Calculated properties

1. MoSi2 (space group I4/mmm), native Mo interstitial, in an open site, not as a dumbbell, lowest such form found: r²SCAN + dilute-defect thermodynamics with r²SCAN vibrations (remark: not checked against measurements; may not be converged with the cell's size) log10 of the equilibrium defect concentration per lattice site at 400 °C in the stoichiometric crystal -70.4, log10 of the equilibrium defect concentration per lattice site at 400 °C with 0.2 at.% excess Mo -48.7, log10 of the equilibrium defect concentration per lattice site at 400 °C with 0.2 at.% excess Si -85.1